Computed values

Formula, Space group, Functional, Result
ordered Cd0.5Zn0.5O, Pna21, DFT (r2SCAN), number of electrons in occupied 4d states per Cd atom 9.9; occupied Cd 4d band center relative to the valence band maximum -6.88 eV; number of electrons in occupied 3d states per Zn atom 9.9; occupied Zn 3d band center relative to the valence band maximum -4.42 eV; number of electrons in occupied 2p states per O atom 5.4; occupied O 2p band center relative to the valence band maximum -2.56 eV
Ba2ZnBi6, C2/m, r2SCAN+rVV10, "number of electrons in occupied 5p states per Ba atom 6.0; barium 5p band centre (filled states only, Fermi level at zero) -13.94 eV; number of electrons in occupied 3d states per Zn atom 10; zinc 3d band centre (filled states only, Fermi level at zero) -7.55 eV; number of electrons in occupied 6s states per Bi atom 1.9; bismuth 6s band centre (filled states only, Fermi level at zero) -10.82 eV"
ZnVO3F, P21/m, DFT (r2SCAN), number of electrons in occupied 2p states per F atom 5.7; occupied F 2p band center relative to the valence band maximum -3.13 eV
In2Sn2Te5, C2/m, r2SCAN+rVV10, number of electrons in occupied 5s states per In atom 1.2; occupied In 5s band center relative to the valence band maximum -6.48 eV; number of electrons in occupied 5p states per In atom 1.7; number of electrons in occupied 5s states per Sn atom 1.8; occupied Sn 5s band center relative to the valence band maximum -6.22 eV; number of electrons in occupied 5p states per Sn atom 2.0
CsScThSe5, Cmcm, r2SCAN+rVV10, number of electrons in occupied 5p states per Cs atom 6.0; occupied Cs 5p band center relative to the valence band maximum -8.12 eV; number of electrons in occupied 3d states per Sc atom 1.6; number of electrons in occupied 6d states per Th atom 2.4; number of electrons in occupied 5f states per Th atom 0.6; occupied Th 5f band center relative to the valence band maximum -1.50 eV
Pa2GeAs3, P-4m2, DFT (r2SCAN), "number of electrons in occupied 6d states per Pa atom 3.0; number of electrons in occupied 5f states per Pa atom 1.7; protactinium 5f band centre (filled states only, Fermi level at zero) -1.45 eV; number of electrons in occupied 4s states per Ge atom 1.4; germanium 4s band centre (filled states only, Fermi level at zero) -7.99 eV; number of electrons in occupied 4p states per Ge atom 2.4"
AuIn6Sn2, P-62m, DFT (r2SCAN), "number of electrons in occupied 5d states per Au atom 9.6; gold 5d band centre (filled states only, Fermi level at zero) -5.27 eV; number of electrons in occupied 5s states per In atom 1.4; indium 5s band centre (filled states only, Fermi level at zero) -4.66 eV; number of electrons in occupied 5p states per In atom 1.7; indium 5p band centre (filled states only, Fermi level at zero) -3.85 eV"
Cr6MnFe, P4/mmm, DFT (r2SCAN), "number of electrons in occupied 3d states per Cr atom 5.1; chromium 3d band centre (filled states only, Fermi level at zero) -2.81 eV; number of electrons in occupied 3d states per Mn atom 5.6; manganese 3d band centre (filled states only, Fermi level at zero) -3.57 eV; number of electrons in occupied 3d states per Fe atom 6.7; iron 3d band centre (filled states only, Fermi level at zero) -2.76 eV"
LuBi(BO3)2, R-3, DFT (r2SCAN), number of electrons in occupied 6p states per Bi atom 1.2; occupied Bi 6p band center relative to the valence band maximum -4.28 eV; number of electrons in occupied 2p states per B atom 1.0; occupied B 2p band center relative to the valence band maximum -4.86 eV; number of electrons in occupied 2p states per O atom 4.9; occupied O 2p band center relative to the valence band maximum -3.25 eV
VCrMnAl, F-43m, DFT (r2SCAN), "number of electrons in occupied 3p states per Al atom 2.6; aluminum 3p band centre (filled states only, Fermi level at zero) -3.33 eV"
Bi14O20(SO4), Cm, DFT (r2SCAN), number of electrons in occupied 6s states per Bi atom 1.7; occupied Bi 6s band center relative to the valence band maximum -7.94 eV; number of electrons in occupied 6p states per Bi atom 1.4; occupied Bi 6p band center relative to the valence band maximum -3.16 eV; number of electrons in occupied 3p states per S atom 1.2; occupied S 3p band center relative to the valence band maximum -6.34 eV
Ti2VPdN, P4/mmm, DFT (r2SCAN), "number of electrons in occupied 2p states per N atom 4.2; nitrogen 2p band centre (filled states only, Fermi level at zero) -5.64 eV"
La2RhAgZn4, Amm2, DFT (r2SCAN), "number of electrons in occupied 5d states per La atom 2.7; lanthanum 5d band centre (filled states only, Fermi level at zero) -2.32 eV; number of electrons in occupied 4f states per La atom 0.2; lanthanum 4f band centre (filled states only, Fermi level at zero) -1.55 eV; number of electrons in occupied 4d states per Rh atom 8.6; rhodium 4d band centre (filled states only, Fermi level at zero) -2.23 eV"
Eu2MgReO6, P21/c, DFT (r2SCAN), "number of electrons in occupied 2p states per O atom 5.0; oxygen 2p band centre (filled states only, Fermi level at zero) -4.72 eV"
Co5RhTe12, C2/m, r2SCAN+rVV10, "number of electrons in occupied 3d states per Co atom 8.0; cobalt 3d band centre (filled states only, Fermi level at zero) -1.61 eV; number of electrons in occupied 4d states per Rh atom 8.4; rhodium 4d band centre (filled states only, Fermi level at zero) -2.72 eV; number of electrons in occupied 5s states per Te atom 1.9; tellurium 5s band centre (filled states only, Fermi level at zero) -11.45 eV"
Li4Zn(PO4)2, P21/c, DFT (r2SCAN), number of electrons in occupied 3d states per Zn atom 9.9; occupied Zn 3d band center relative to the valence band maximum -3.75 eV; number of electrons in occupied 3p states per P atom 1.1; occupied P 3p band center relative to the valence band maximum -4.78 eV; number of electrons in occupied 2p states per O atom 5.2; occupied O 2p band center relative to the valence band maximum -2.51 eV
Tl3CaIn3I8, R-3m, r2SCAN+rVV10, number of electrons in occupied 5p states per I atom 5.3; occupied I 5p band center relative to the valence band maximum -2.33 eV
C11H20AuClN4O, P-1, r2SCAN+rVV10, number of electrons in occupied 2p states per C atom 2.9; occupied C 2p band center relative to the valence band maximum -5.20 eV; number of electrons in occupied 2p states per O atom 4.8; occupied O 2p band center relative to the valence band maximum -3.71 eV; number of electrons in occupied 3p states per Cl atom 5.7; occupied Cl 3p band center relative to the valence band maximum -0.73 eV
Ni2Si(P2O7)2, C2/c, r2SCAN+U, number of electrons in occupied 3d states per Ni atom 8.2; occupied Ni 3d band center relative to the valence band maximum -2.08 eV; number of electrons in occupied 3p states per Si atom 0.9; occupied Si 3p band center relative to the valence band maximum -6.99 eV; number of electrons in occupied 3p states per P atom 1.1; occupied P 3p band center relative to the valence band maximum -6.05 eV
Ba3Ag2Ga4, C2/m, DFT (r2SCAN), "number of electrons in occupied 5p states per Ba atom 5.9; barium 5p band centre (filled states only, Fermi level at zero) -13.99 eV; number of electrons in occupied 4d states per Ag atom 9.7; silver 4d band centre (filled states only, Fermi level at zero) -5.09 eV; number of electrons in occupied 4s states per Ga atom 1.5; gallium 4s band centre (filled states only, Fermi level at zero) -5.76 eV"
NiAu2InO6, C2/c, r2SCAN+U, number of electrons in occupied 3d states per Ni atom 8.1; occupied Ni 3d band center relative to the valence band maximum -3.49 eV; number of electrons in occupied 5d states per Au atom 8.7; occupied Au 5d band center relative to the valence band maximum -3.95 eV; number of electrons in occupied 5s states per In atom 0.6; occupied In 5s band center relative to the valence band maximum -5.19 eV
La2ZnO2, I4/mmm, DFT (r2SCAN), "number of electrons in occupied 2p states per O atom 4.7; oxygen 2p band centre (filled states only, Fermi level at zero) -5.00 eV"
BaMnGa2Ge, P4/mmm, DFT (r2SCAN), "number of electrons in occupied 4p states per Ga atom 2.2; gallium 4p band centre (filled states only, Fermi level at zero) -2.71 eV; number of electrons in occupied 4s states per Ge atom 1.6; germanium 4s band centre (filled states only, Fermi level at zero) -8.58 eV; number of electrons in occupied 4p states per Ge atom 3.0; germanium 4p band centre (filled states only, Fermi level at zero) -2.70 eV"
Sr6Mg2In, Fmmm, DFT (r2SCAN), "number of electrons in occupied 5s states per In atom 1.7; indium 5s band centre (filled states only, Fermi level at zero) -5.08 eV; number of electrons in occupied 5p states per In atom 3.6; indium 5p band centre (filled states only, Fermi level at zero) -1.04 eV"